DFT results

GGA-PBEsol gives In$_{7}$N$_{3}$Sb$_{4}$ (R3, rhombohedral) (at 4 GPa) a calculated band gap of 0.00 eV.

HSE predicts that Ta$_{2}$Nb$_{2}$W$_{4}$BC$_{3}$ (Cm, monoclinic) has a volume of 13.1 A^3/atom.